Task: estimate the RPBE//rev-vdW-DF2 result for CH3C(C)CC(CH3)CHO_ads on ruthenium (10-11) (remark: the same calculation in rev-vdW-DF2 missed its lab check).
Answer: formation energy (gas-phase references: CH4, H2O, H2) 7.76 eV

Task: estimate the RPBE//r2SCAN+rVV10 result for the reaction SiH2(g) + H* → SiH3* (insertion in a surface bond) at a surface C atom on H-terminated 4H-SiC(000-1) (periodic surface cell, 0.98 nm²) (remark: not checked against measurements).
Answer: activation energy with respect to the adsorbed reactant 0.62 eV and energy barrier of the reverse step 2.79 eV

Q: What does r2SCAN ΔSCF on r2SCAN+rVV10 geometries give for a P atom (bonded to 3 C, and to Cu of the surface) of intact adsorbed PMe3 on adsorbate-free Cu (111) facet (θ = 1.14 nm⁻²) (remark: its lab check passed, but had no case like this)?
A: The binding energy of the P 2p3/2 photoemission line (zero at the Fermi level, calibrated using one measured line) is 130.92 eV.

Q: What does HSE give for H_i in amorphous InGaZnO4 with a low mass density of 5.24 g/cm³ (average over sites, Fermi energy at the conduction band bottom, with respect to ½H2) (remark: a learned potential made the glass; not checked against measurements)?
A: The defect formation energy, q = +1 is -0.63 eV and the E_f (q = -1, hydride only at q = -1) is 0.86 eV.

Task: estimate the ωB97M-V//r2SCAN+rVV10 result for the etch step (*O)2(*S)SiF + H2O(g) → (*O)(*S)SiF(OH) + *OH (H2O breaking the Si-O back bond; S in place of one of the site's O neighbours) on hydroxylated low-cristobalite SiO2(101) with 4.9 non-geminal silanols per nm² (1.63 nm^2 surface supercell) (remark: r2SCAN+rVV10 missed its lab check on barriers).
Answer: reaction barrier with respect to the adsorbed reactant 1.92 eV, transition state energy with respect to the separated reactants 1.32 eV and Eb,rev 0.96 eV

Task: estimate the PBE0-D3(BJ) on r2SCAN+rVV10 geometries result for the reaction Al-O + H2S → Al-SH + H-O of one molecule with one Al-O bond in amorphous Al2O3 (mean over 3 typical bonds) (remark: the same calculation in r2SCAN+rVV10 missed its lab check on reaction energies; a learned potential made the glass; the search is unsure in glasses with a metal; many such bonds gave no path; at some sites the attacked bond doesn't fully break; at some sites it includes a lasting rearrangement of the glass).
Answer: energy of reaction from the separated gas molecule and glass, negative when energetically favored 2.82 eV

Q: What does harmonic transition-state theory on rev-vdW-DF2 give for loss of one H atom from adsorbed CH2 to the surface, forming CH* and H*, on Si-terminated MoSi2(112) in the tetragonal phase (remark: this method missed its lab check on barriers)?
A: The log10 of the forward rate coefficient in s⁻¹ at 200 °C is 6.7, the log10 of the forward rate coefficient in s⁻¹ at 300 °C is 7.8 and the log10 of the forward rate coefficient in s⁻¹ at 400 °C is 8.6.

Q: What does binary-encounter-Bethe (BEB) theory on Hartree-Fock orbitals with an ωB97M-V threshold give for gaseous NiBr(NH2) (name: amidobromonickel) (remark: not checked against measurements; its ionization threshold is unsure; Hartree-Fock's electronic state may differ from DFT's)?
A: The electron-impact total ionization cross section (TICS) at 70 eV is 9.30 Å², the electron-impact total ionization cross section (TICS) at 100 eV is 9.05 Å², the electron-impact total ionization cross section (TICS) at 200 eV is 7.37 Å², the electron-impact total ionization cross section (TICS) at 500 eV is 4.55 Å² and the electron-impact total ionization cross section (TICS) at 1000 eV is 2.84 Å².

Task: estimate the PBE0-D3(BJ) result for the gas-phase reaction PH2(OiPr) → PH3 + Me2CO (remark: not checked against measurements).
Answer: ΔrH(298 K) 44.5 kJ/mol and ΔrS(298 K, 1 bar) 160 J/(mol K)

Task: estimate the HSE result for a Ga dopant on a Ge site in α-quartz germania (remark: not checked against measurements).
Answer: highest stable charge q 3 e and lowest stable charge state q -1 e

Q: What does r2SCAN+rVV10 give for polar orthorhombic (Pca21) ZrO2 with Y on 6.25% of the cation sites and compensating vacancies on 1.56% of the O sites ((111) film at -1% biaxial strain, one quasi-random Zr30Y2O63 cell, uniform polarization reversal through the tetragonal structure)?
A: The anion switching displacement relative to the cations (mean) is 0.541 Å and the Z* of an anion averaged over its travel is -1.97 e.

Q: What does HSE06//r2SCAN+rVV10 give for monolayer H-terminated Si(110) (one H per top Si atom) after adsorbing 1.6 HCl molecules per nm² (1.25 nm^2 surface supercell) (remark: a rebuilt layer, which a real surface needn't reach; r2SCAN+rVV10 missed its lab check on level shifts)?
A: The change in vacuum level on surface modification, aligned to the potential in the slab interior is 0.36 eV.

Q: What does r²SCAN give for an O vacancy holding two H (charge +1; as two H on metals; the missing O was bonded to 2 In and 1 Ga; nearest metals Ga at 1.7 Å, In at 2.1 Å, Zn at 3.1 Å, In at 3.3 Å and Zn at 3.3 Å) in a-InGaZnO (In:Ga:Zn = 5:1:6) (remark: not checked against measurements; a learned potential made the glass; the structure isn't a minimum in HSE06; this form is never the stable one in HSE06)?
A: The rms EPR linewidth ΔB_rms (whole pattern, In, Ga and H hyperfine structure) is 18.0 mT, the rms EPR linewidth ΔB_rms (whole pattern, In, Ga and H hyperfine structure, top-contributing nucleus left out) is 8.5 mT and the PR_spin (fraction of cell, ≈160 atoms) is 0.036.

Task: estimate the RPBE result for NiAs-type IrSn.
Answer: a-axis length 4.0596 Å and c-axis lattice parameter 5.6848 Å
In the lab, it shows a = 3.988, c = 5.567 Å (NiAs type).

Q: What does HSE give for Al_Zn + H near the interface of amorphous HfO2 on amorphous InGaZn4O7 (depth in a-InGaZn4O7 = 0.1 Å, relative to interface 1) (remark: one site in one model; not checked against measurements)?
A: The Eb (positive if bound) vs. interstitial H 5.8 Å into amorphous InGaZn4O7, EF at the valence band maximum of amorphous InGaZn4O7 is 0.47 eV and the E_bind (> 0 if bound) relative to interstitial H 5.8 Å into amorphous InGaZn4O7, EF at CBM (a-InGaZn4O7) is 0.47 eV.

Task: estimate the HSE06 + transition-state theory with r2SCAN prefactors result for two H trapped at one O vacancy in amorphous Ga–Zn–O with an Ga:Zn cation ratio of 1:1 (averaged over sites) (remark: a learned potential made the glass; not checked against measurements).
Answer: log10 of the lowest-barrier reaction rate (per second) from two H on metals to one H on metal and a hydroxyl at 100 °C in charge state 0 -6.7, log10 of the lowest-barrier reaction rate (per second) from two H on metals to one H on metal and a hydroxyl at 250 °C in charge state 0 -1.1 and log10 of the lowest-barrier reaction rate (per second) from two H on metals to one H on metal and a hydroxyl at 400 °C in charge state 0 2.1

Q: What does transition-state theory on optB88-vdW//r2SCAN+rVV10 give for benzaldehyde adsorbed on pristine TiN(100) (simulation cell cross-section 1.16 nm²) (remark: not checked against measurements)?
A: The activation energy for molecular desorption from the Arrhenius equation at 250 °C is 2.02 eV, the log10(k_des/s⁻¹) for molecular desorption at 150 °C is -4.9, the log10(k_des/s⁻¹) for molecular desorption at 250 °C is -0.3, the log10(k_des/s⁻¹) for molecular desorption at 350 °C is 2.8 and the log10(k_des/s⁻¹) for molecular desorption at 450 °C is 5.0.

Q: What does r2SCAN ΔSCF on r2SCAN+rVV10 geometries give for an S atom (bonded to H and C, and to Ir of the surface; donating an H bond to O) of intact adsorbed BuSH on (2×2)-O_fcc/Ir(111) at θ_O = 0.25 (θ = 0.98 nm⁻²) (remark: not checked against measurements)?
A: The core-level S 2p3/2 binding-energy shift (relative to S bonded to H and C in gaseous BuSH, after adding the adsorbate-free surface's work function) is 0.01 eV, the initial-state part of the S 2p3/2 shift (relative to S bonded to H and C in gaseous BuSH, after adding the adsorbate-free surface's work function) is 2.87 eV and the final-state (screening) part of the S 2p3/2 shift (relative to S bonded to H and C in gaseous BuSH, after adding the adsorbate-free surface's work function) is -2.86 eV.

Task: estimate the ωB97M-V//ωB97X-D3(BJ) result for gaseous PMe2(iPr) (name: isopropyldimethylphosphine) (remark: not checked against measurements).
Answer: adiabatic IE 7.64 eV

Q: What does transition-state theory with Eckart tunneling on ωB97M-V//ωB97X-D3(BJ) give for the gas-phase protolysis IrF6 + (CH3)3CNH2 → Ir((CH3)3CNH)F5 + HF (remark: this method missed its lab check on rates; needs a change of spin, so may be far slower; strong spin-orbit coupling is left out)?
A: The common logarithm of the quartet-path rate coefficient (cm³ molec⁻¹ s⁻¹) in the high-pressure limit (HPL) at 100 °C is -17.7, the common logarithm of the quartet-path rate coefficient (cm³ molec⁻¹ s⁻¹) in the high-pressure limit (HPL) at 200 °C is -16.7, the common logarithm of the quartet-path rate coefficient (cm³ molec⁻¹ s⁻¹) in the high-pressure limit (HPL) at 300 °C is -16.1 and the common logarithm of the quartet-path rate coefficient (cm³ molec⁻¹ s⁻¹) in the high-pressure limit (HPL) at 400 °C is -15.6.

Task: estimate the transition-state theory with Eckart tunneling on PW6B95-D3(BJ)//ωB97X-D3(BJ) result for the gas-phase oxidative addition Pt(CH3)2(cod) + NH3 → PtH(CH3)2(NH2)(cod) (cod: 1,5-cyclooctadiene) (remark: the same calculation in ωB97M-V missed its lab check on rates; may be far slower at low pressure).
Answer: log₁₀ of the rate coefficient in cm³ molecule⁻¹ s⁻¹ at 100 °C in the high-pressure limit -42.0, log₁₀ of the rate coefficient in cm³ molecule⁻¹ s⁻¹ at 200 °C in the high-pressure limit -36.0, log₁₀ of the rate coefficient in cm³ molecule⁻¹ s⁻¹ at 300 °C in the high-pressure limit -32.0 and log₁₀ of the rate coefficient in cm³ molecule⁻¹ s⁻¹ at 400 °C in the high-pressure limit -29.2

Task: estimate the LAK on r2SCAN geometries result for a Zn atom (bonded to 4 O; 3.41 Å from the defect) at an O vacancy (charge +2; the missing O was bonded to 1 In and 2 Zn; nearest metals In at 2.1 Å, Zn at 2.3 Å, Zn at 3.0 Å, Ga at 3.3 Å and Zn at 3.4 Å) in a-InGaZnO (In:Ga:Zn = 1:3:6) (remark: such values missed their lab check; a learned potential made the glass).
Answer: ⁶⁷Zn NMR quadrupolar coupling parameter C_Q 35.8 MHz

Task: estimate the RPBE on r2SCAN geometries result for the W vacancy at the unstable stacking fault for 1/2[1-11](110) slip in tungsten (Im-3m, #229) (remark: not checked against measurements; the reference site may not be converged).
Answer: segregation energy at the site closest to the fault plane (negative = bound) -0.770 eV

Q: What does r²SCAN give for O adatom on fcc Rh(100), one per surface cell (periodic surface cell of 116 Å²) (remark: not checked against measurements)?
A: The share of surface-reflected electrons that conserve k∥ is 0.75 and the fraction of electrons reflected into a different band is 0.33.

Q: What does r²SCAN give for an In atom (neighbours O at 2.03, 2.06, 2.10 and 2.14 Å; nearest metal Ga at 3.41 Å; 4.33 Å from the defect) at an O vacancy (charge +1; the missing O was bonded to 4 In; nearest metals In at 1.8 Å, In at 2.1 Å, In at 2.2 Å, In at 2.6 Å and In at 3.6 Å) in amorphous In-Ga-Zn oxide (In:Ga:Zn = 4:1:1) (remark: a learned potential made the glass; this form is never the stable one in HSE06)?
A: The site-projected s spin magnetisation (PAW sphere) is 0.002 electrons, the p-electron spin moment of the atom within its PAW sphere is 0.001 electrons and the d spin density integrated over the atom's PAW sphere is 0.000 electrons.

Task: estimate the r2SCAN ΔSCF on r2SCAN+rVV10 geometries result for a surface Ru atom (bonded to H, 6 Al and 4 Ru, and to C of the adsorbate; level with the adsorbate-free surface's top heavy atom; one of 2 alike) beside intact adsorbed CoCp2 on pristine RuAl(110) (θ = 1.00 nm⁻²) (remark: its lab check passed, but had no case like this; partly dissociated, with a bond stretched by over 18%; its calibration, in a metal, may not carry over; at best metastable, as a reacted form is lower).
Answer: binding energy of the Ru 3d5/2 photoemission line (zero at the Fermi level, calibrated using one measured line) 278.97 eV

Q: What does RPBE//r2SCAN+rVV10 give for the reaction N-H* + Hf(NMe2)4 → N-Hf(NMe2)3* + HNMe2 (first ligand exchange) on amorphous Si3N4 with 4.3 NH2 and 4.3 NH per nm² (periodic surface cell, 1.16 nm²) (remark: r2SCAN+rVV10 missed its lab check on barriers; a more strongly bound state lies off this path; its edge-sharing tetrahedra may be unusually reactive; one patch of a glass that a learned potential made)?
A: The activation energy with respect to the adsorbed reactant is 0.40 eV.

Task: estimate the r2SCAN+rVV10 result for an isolated Cu adatom on Mo(110) whose top layer contains Ni at a fraction of 1/4 (remark: not checked against measurements; the program warned about an electronic state; the added element's arrangement is assumed).
Answer: lowest hopping diffusion barrier 0.564 eV

Q: What does rev-vdW-DF2 give for the reaction Ni(Cp)* → Ni(cyclo[CCHCHCHCH])* + H* on Ni-terminated δ-Ni2Si(100) (axes b < a < c) (remark: this method missed its lab check)?
A: The reaction barrier measured from the adsorbed reactant is 0.79 eV.

Q: What does HSE06+D3(BJ)//r2SCAN+rVV10 give for a single In adatom on monolayer h-BN (unreacted with the surface) (remark: the same calculation in r2SCAN+rVV10 missed its lab check)?
A: The energy released on adsorbing a free atom from vacuum (positive if exothermic) is 0.42 eV.

Task: estimate the r2SCAN+rVV10 result for single V atom on freestanding pristine monolayer InSe (remark: this method missed its lab check; the highest hop lies on one face, not in the crossing).
Answer: energy at the top of the pass-through barrier, relative to the atom far from the sheet -1.30 eV and transition-state energy of through-layer migration, bulk vanadium as reference 3.61 eV

Task: estimate the PBE0-D3(BJ)//ωB97X-D3(BJ) result for the gas-phase dissociative ionization e⁻ + RhCp(CO)(CNMe) → RhCp(CNMe)⁺ + CO + 2 e⁻ (CNMe: methyl isocyanide) (remark: not checked against measurements).
Answer: minimum energy thermochemically required for the reaction at 0 K 8.35 eV